Calculated properties

Q: What does r²SCAN give for tetragonal AgAl2Au2 [P4/mbm]?
A: The reflectance (450 nm) is 75 %, the reflectance (550 nm) is 77 %, the reflectance (633 nm) is 79 % and the reflectance (650 nm) is 79 %.

Task: estimate the r²SCAN result for monoclinic CuLa2Ru [P21/m].
Answer: reflectance (450 nm) 61 %, reflectance (550 nm) 60 %, reflectance (633 nm) 59 % and reflectance (650 nm) 59 %